Simulation summary

When P on Si's site next to interstitial O in 4H-SiC in P63mc is calculated with HSE06 hybrid DFT, the μ_spin(q = +1) is 0 Bohr magnetons and the μ_spin(q = -1) is 0 Bohr magnetons.
When the (20-21) facet of hexagonal Ga4Pd6La in P-6m2 (top layer PdGa, then Pd and, on the other side, top layer Ga, then Pd2Ga2) is calculated with r2SCAN meta-GGA, the averaged surface energy E_surf is 1.22 J/m^2 and the average tensile surface stress (τ_11 + τ_22)/2 is 1.8 N/m.
We ran r2SCAN with HSE06 band edges on As on Te's site in arsenopyrite-type RuSbTe in P21/c and found that its trap level E_t − E_v (0/-1) is 0.01 eV and its trap depth E_c − E_t (0/-1) is 1.06 eV.
When Si-vacancy-assisted migration of Si-site Sn in diamond-cubic Si (1- charge state, unpaired electrons: 1) is calculated with RPA+ on r2SCAN's orbitals (remark: The program warned of lost_moment; this method missed its lab check), the migration barrier in all three dimensions is 1.42 eV.
We ran r2SCAN meta-GGA on Ti migration by the vacancy mechanism in ZrN in Fm-3m (rock-salt, on Zr's site, paired with a vacancy of Zr) (remark: The lowest form has the vacancy as far from the guest as the definition allows, so they may repel, and be kept together only by the definition) and found that its energy barrier for three-dimensional migration is 3.95 eV and its highest solute-jump saddle-point energy E_sp is 3.43 eV.
We ran r2SCAN meta-GGA on the (100) facet of orthorhombic MnSiON in Pca21 (top layer Mn, then Si) and found that its magnetization integrated within the sphere around each topmost Mn atom is 3.53 Bohr magnetons.
When a neutral Se vacancy (VSe) in perovskite CuSeO3 in Pnma (Se-rich) is calculated with r2SCAN meta-GGA, the formation energy without structural relaxation is 7.57 eV and the change in total magnetization is 0.0 Bohr magnetons.
We ran r2SCAN with HSE06 band edges on interstitial Ge (Ge_i) in orthorhombic Sn7GeO16 in Immm (remark: further charges may be stable) and found that its trap level E_t − E_v (+4/+2) is 2.53 eV, its trap depth E_c − E_t (+4/+2) is 0.30 eV, its trap level E_t − E_v (+2/+1) is 2.75 eV, its trap depth E_c − E_t (+2/+1) is 0.09 eV, its trap level E_t − E_v (+1/0) is 2.81 eV and its trap depth E_c − E_t (+1/0) is 0.02 eV.
When Mg on Ga's site next to Mg on Ga's site in zinc-blende GaP in F-43m is calculated with HSE06 hybrid DFT, the pair binding energy for (Mg_Ga–Mg_Ga)⁻¹ formed from Mg_Ga⁻¹ + Mg_Ga⁻¹ + h⁺ (energy released on pairing) is 0.03 eV and the pair binding energy for (Mg_Ga–Mg_Ga)⁻² formed from Mg_Ga⁻¹ + Mg_Ga⁻¹ (energy released on pairing) is -0.34 eV.
When the (20-1) facet of monoclinic Cu4Gd4Rb2S9 in C2/m (top layer S, then S and Cu, from the bulk band edges) is calculated with HSE06 hybrid DFT, the E_vac − E_VBM is 5.71 eV.
When the (110) facet of cubic PtMnSb in F-43m (top layer PtMnSb, then PtMnSb) is calculated with r2SCAN meta-GGA, the electron work function is 4.60 eV.
We ran r2SCAN meta-GGA on the (001) facet of orthorhombic NiTaP in Pnma (top layer Ni, then P) and found that its shift of the outer Ni atoms toward the vacuum, relative to the slab midplane is -0.15 Å.
When the (102) surface of AgAlTe2 in I-42d (ending in Te over Ag2Al2Te2, from the bulk band edges) is calculated with HSE06 hybrid DFT, the EA is 3.55 eV.
When the (101) facet of orthorhombic Bi2TiZr3 in Immm (top layer a half layer of Ti, then Zr) is calculated with r2SCAN meta-GGA, the E_surf is 1.44 J/m^2.
When the (111) facet of spinel Rh2CdO4 (top layer a half layer of Rh, then Cd, from the bulk band edges) is calculated with HSE06 hybrid DFT, the E_vac − E_VBM is 4.48 eV.
We ran r2SCAN meta-GGA on the (10-10) facet of hexagonal Pd2Mg5 in P63/mmc (top layer a half layer of Mg, then Mg) and found that its isotropic surface stress f (tensile positive) is 1.6 N/m.